Simulation summary

When rhombohedral Bi3AsTe6 (space group R3m) is calculated with r2SCAN+D3(BJ), the formation energy is -0.2 eV atom⁻¹.